Calculated properties

Q: What does HISS give for zincblende tin monocarbide (F-43m) (remark: doubtful: it includes the strain energy of another functional's geometry)?
A: The mixing energy relative to Sn and C in the Fd-3m structure is 812.9 meV/atom.